At the DFT (r2SCAN) level, a bismuth atom occupying a tin lattice site (Bi_Sn) in Ba₃MnSn₂O₉ [No. 164] (1 in 4) shows a net magnetic moment of the simulation cell (spin only) of 6.96 μ_B and a largest local magnetic moment (spin contribution) of 3.120 μ_B.
At the r2SCAN+rVV10 level, a neutral missing iron atom (v_Fe) in Y₃Fe₂Co₆Ni [No. 12] (36-atom cell, from the pure elements) (remark: doubtful: it includes the strain energy of another functional's geometry) shows an E_form of 1.23 eV.